{"formula": "tetragonal Sr₃HfTi₂O₉", "sg": "P4/mmm", "case": "uniaxial [001] strain of +2.4%", "xc": "DFT (PBEsol)", "conduction-band effective mass [mₑ]": 0.60}
{"formula": "ramsdellite MnO₂", "case": "(001) biaxial strain, ε = -1.5%", "xc": "DFT (PBE)", "remark": "doubtful", "conduction-band effective mass [mₑ]": 2.27}